GGA-PBEsol predicts that CaC2-type barium peroxide (+1.5% shear strain between [001] and [110]) has an energy difference ΔE with respect to the unstrained lattice of 0.350 meV atom⁻¹ and a shear stress of 0.472 GPa.
GGA-PBEsol predicts that SnSi3 (P-4m2) (-3% uniaxial strain along [100]) has an energy difference ΔE with respect to the unstrained lattice of 8.516 meV atom⁻¹ and an axial stress under uniaxial loading (tensile positive) of -3.665 GPa.